Simulation summary

r²SCAN predicts that a (11-20) slab of BaPdAg$_2$ (R-3m) (4.6 Å film) has a density of states within about 0.2 eV of the Fermi level of 0.429 states/eV per atom. HSE12s predicts that a (1 0 0) slab of Sc$_2$Cu$_2$Zn$_3$ (C2/m) (4.2 Å film) has a density of states within about 0.2 eV of the Fermi level of 0.586 states/eV per atom.